Computed values

formula; symmetry; case; method; remark; result
Al2InAs2Sb; #8; cell parameters taken from InAl2P2Sb; r2SCAN+SOC; doubtful; CBM effective mass 0.33 m_e
C6H2I4; #14; -; MS-B86bl; doubtful; orientationally averaged effective hole mass (harmonic average) 1.425 m_e